DFT results

Crystal; Case; Functional; Remark; IR intensity per cell summed over both in-plane directions [km/mol]
OH-terminated α-cristobalite SiO2(101) with 4.9 single Si-OH groups per nm²; "band of the umbrella of SiH3 bonded to O (mixed with the Si-O stretch of O bonded to Hf and Si; antisymmetric Hf-O stretch of O bonded to Hf and Si; the higher in wavenumber of 2 such; one mode per cell) at the reacting site after the step Hf-O-H* + SiH3(NiPr2) → Hf-O-SiH3* + HNiPr2 (earlier: HfCl4 binds at O-H and loses Cl as HCl, then H2O replaces the grafted group's Cl with OH, releasing HCl (three times)), A_cell = 1.6 nm²"; PBEsol; "not checked against measurements; the product may have lower forms; rough, from few k-points"; 16
otherwise H-passivated (110) surface of Si; band of the Si-H stretch of SiH3 bonded to Si (3 modes per cell) at the reacting site after the step SiH4(g) → SiH3* + H* (at two bonded surface atoms (bare Si and bare Si)), A_cell = 1.3 nm²; PBEsol; "not checked against measurements; the product may have lower forms; rough, from few k-points"; 290